Computed values

formula  system  functional  remark  EA [eV]
MoTe2  two-dimensional (2D) nanosheet, +1.2% equibiaxial in-plane strain  GGA-PBE  -  3.96
MgZnBr4  sheet, on the lattice of MgCdBr4  DFT-LDA  -  3.95
HfSSe  sheet  GGA-PBEsol  -  5.03
Sn3ZrS8  two-dimensional (2D) nanosheet  GGA-PBEsol  -  5.91
SnSSe  two-dimensional (2D) nanosheet  DFT-LDA  -  5.44
SnCdO2  sheet  GGA-PBE  doubtful  2.00
WSeTe  sheet  GGA-PBEsol  -  3.60
TiHfS2Se2  two-dimensional (2D) nanosheet, +2% equibiaxial in-plane strain  GGA-PBE  -  5.53
GaIn4AlTe3Se3  two-dimensional (2D) nanosheet  rSCAN  doubtful  3.87
ZrSe2  two-dimensional (2D) nanosheet  GGA-PBE  -  5.12
ZnSn3O4  two-dimensional (2D) nanosheet  GGA-PBE  doubtful  2.73
Sn2SeTe  two-dimensional (2D) nanosheet, +3% equibiaxial in-plane strain  GGA-PBE  -  3.61
InS  sheet  PBE+SOC  -  4.37
SnS2  two-dimensional (2D) nanosheet, uniaxial Δa/a0 = +4%, with a the shortest lattice vector  PBEsol0  -  4.98
Tl2S  two-dimensional (2D) nanosheet  WC  -  3.49
Sb2Te3  sheet  rSCAN  -  4.37
BiTeI  two-dimensional (2D) nanosheet, -1% equibiaxial in-plane strain  HSE03  doubtful  4.12
Sb2SeTe2  two-dimensional (2D) nanosheet, +1.2% equibiaxial in-plane strain  r²SCAN  -  4.49
As4S3Se3  sheet, +1% biaxial strain in its plane  GGA-PBE  doubtful  4.49
Sn2TiSe6  two-dimensional (2D) nanosheet, uniaxially strained by +3% along a shortest lattice vector, transverse dimensions unchanged  GGA-PBE  -  5.74
CdSe  two-dimensional (2D) nanosheet  rev-vdW-DF2  -  4.84
TiPbCl3I3  two-dimensional (2D) nanosheet, +1.6% equibiaxial in-plane strain  HSEsol  -  4.80
Pb2SSe  two-dimensional (2D) nanosheet  PBE0@PBE  doubtful  2.51
Al6Se5S  two-dimensional (2D) nanosheet  LAK  -  3.62